Crystal & Symmetry & Case & Method & Remark & Result & measured \\
\hline
Ga$_{2}$In$_{4}$Se$_{5}$Te & Cm & 2D sheet, thickness 1 layer & PET-OMat-S+D3(BJ) (machine-learned potential) & - & cleavage energy 0.3 J/m² & - \\
PtCrSb2 & P-3m1 & - & DFT (PBEsol) & - & isotropic aggregate V$_{P}$ 3.887 km/s; polycrystalline transverse sound velocity 1.950 km/s; θ$_{D}$ from elastic constants 239.6 K & - \\
Li$_{2}$Na$_{2}$S$_{3}$Se & P3m1 & - & PBE+D3(BJ) & doubtful: it includes the strain energy of another functional's geometry & E$_{f}$ -0.9 eV per atom & - \\
AlC$_{2}$LiO$_{6}$ & R-3 & - & DFT (PBE) & - & calculated largest energy gap near the Fermi level 4.769 eV; calculated highest occupied to lowest unoccupied eigenvalue gap 4.769 eV & - \\
Hf$_{2}$N$_{3}$Ti & Immm & (001)-oriented surface, 18.7 Å thick film & rev-vdW-DF2 & doubtful: it includes the strain energy of another functional's geometry & E$_{surf}$ 3.2 J/m² & - \\
GeSiW & I4mm & (110)-oriented surface, 4.6 Å thick film & DFT (PBE) & - & E$_{surf}$ 1.9 J/m² & - \\
Au$_{4}$Pb$_{2}$Zr$_{3}$ & P-62m & - & DFT (PBEsol) & - & density of states N(E) averaged over approximately E$_{F}$ ± 0.4 eV 0.478 states/eV per atom & - \\
CoNi2Si6 & P-3m1 & (10-10) surface, 13.1 Å film & vdW-DF & - & work function Φ 4.7 eV & - \\
AlB$_{3}$GaInN$_{3}$P$_{3}$ & P3 & - & GW (G₀W₀@PBE) & - & calculated E$_{g}$ 1.4 eV & - \\
AgGe$_{2}$InO$_{6}$ & R-3 & (11-20)-oriented surface, 7.8 Å thick film & AM05 & - & IP 6.3 eV & - \\
CoNbO4 & C2/m & (100) surface, 11.5 Å film & BLYP & doubtful: the cells may differ in a second way, such as a distortion that only some of them made, so their differences needn't come from the stated change & EA 6.5 eV & - \\
O$_{2}$Sn & P6$_{3}$mc & 2D sheet, thickness 1 layer & HSE06@PBE & - & IP 9.7 eV & O2Sn (P42/mnm): ionisation energy 7.9 eV \\
AlGaO$_{8}$P$_{2}$ & C2 & - & DFT (PBEsol) & - & E$_{f}$ -2.4 eV per atom & - \\
Cd$_{2}$O$_{6}$SnTi & R3 & - & DFT-LDA & - & E$_{f}$ -2.0 eV per atom & - \\
NbS$_{2}$TaTe$_{2}$ & P-6m2 & neutral Te vacancy (V$_{\mathrm{Te}}$), vs. pure elements, 24 atoms/cell & PET-MAD-S 1.6 (machine-learned potential) & doubtful: it includes the strain energy of another functional's geometry & formation energy E$_{f}$ 1.8 eV & - \\
t-O$_{2}$Zr & - & P incorporated on the O sublattice (P$_{\mathrm{O}}$), x_P = 12.5% & DFT (r2SCAN) & - & lattice constant c 5.539 Å; ⟨d$_{NN}$⟩ (dopant site, 2-fold coordination) 2.680 Å; volume change per atom 13.24 % & - \\